DFT results

According to HSE06, Ni7O8 (Fm-3m) has a largest local moment of 1.68 μB, a μ_0M of 0.00 T and an energetic preference for ferromagnetism over the lowest-lying alternative ordering of -101 meV per magnetic atom.